Computed values

sapphire (alumina), Oᵢ-La_Al pair, minimum-energy configuration at every charge state by DD-r2SCAN (remark: the supercell may bias an open shell's anisotropy; not checked against measurements) -> sensitivity of the defect formation energy to biaxial tensile strain in the (001) plane, charge state +1, electron chemical potential at the VBM -814 meV/%, lowest slope of formation energy vs. tensile strain among defect orientations, uniaxial stress along [100], charge +1, Fermi level at the valence band maximum -329 meV/%, max. dE_f/dε over orientations (uniaxial stress ∥ [100], tensile ε > 0, q = +1, EF = E_VBM) -229 meV/%
bixbyite yttrium oxide, V_O-Al_Y pair, minimum-energy configuration at every charge state by r²SCAN (remark: the supercell may bias an open shell's anisotropy; not checked against measurements) -> biaxial strain coefficient of the defect formation energy ((001) plane, tensile positive), lowest value over all orientations, charge state +1, Fermi energy at the valence-band edge 122 meV/%, largest (most positive) strain derivative of the formation energy among defect orientations, (001) biaxial tension, charge state +1, Fermi level at the valence band maximum 144 meV/%, lowest slope of formation energy vs. tensile strain among defect orientations, uniaxial stress along [110], charge +1, Fermi level at the valence band maximum 23 meV/%, max. dE_f/dε over orientations (uniaxial stress ∥ [110], tensile ε > 0, q = +1, EF = E_VBM) 75 meV/%
monoclinic zirconia (P2₁/c), Ta_Zr-Sc_Zr pair, minimum-energy configuration at every charge state by HSEsol (remark: the supercell may bias an open shell's anisotropy; not checked against measurements) -> sensitivity of the defect formation energy to biaxial tensile strain in the (001) plane, charge state -1, electron chemical potential at the VBM 34 meV/%, formation energy change per unit tensile strain under [100] uniaxial stress, q = -1, EF at the valence band maximum -42 meV/%
monoclinic HfO2 (P21/c), Nb on Hf's site next to S on O's site, in its lowest form at each charge by DD-r2SCAN (remark: the supercell may bias an open shell's anisotropy; not checked against measurements) -> sensitivity of the defect formation energy to biaxial tensile strain in the (001) plane, charge state -1, electron chemical potential at the VBM -320 meV/%, formation energy change per unit tensile strain under [100] uniaxial stress, q = -1, EF at the valence band maximum -68 meV/%
alpha-quartz silica, Ge_Si-C_O pair, minimum-energy configuration at every charge state by DD-r2SCAN (remark: the supercell may bias an open shell's anisotropy; not checked against measurements) -> slope of the defect formation energy versus biaxial strain in the (001) plane (tensile positive) for charge state 0 -58 meV/%, rate of change of the formation energy with uniaxial-stress tensile strain along [100], q = 0, lowest value over orientations -61 meV/%, strain sensitivity of the defect formation energy under [100] uniaxial tensile stress, signed maximum over orientations (q = 0) -4 meV/%
beta-gallium oxide, Ge_Ga-Ca_Ga pair, minimum-energy configuration at every charge state by HSEsol (remark: the supercell may bias an open shell's anisotropy; not checked against measurements) -> sensitivity of the defect formation energy to biaxial tensile strain in the (001) plane, charge state +1, electron chemical potential at the VBM -182 meV/%, formation energy change per unit tensile strain under [100] uniaxial stress, q = +1, EF at the valence band maximum -30 meV/%